{"formula": "hexagonal KZnBe₃F₉", "sg": "P6̄c2, No. 188", "xc": "r2SCAN meta-GGA", "remark": "signs depend on the cell's orientation", "second-harmonic coefficient (d22) [pm/V]": 0.06}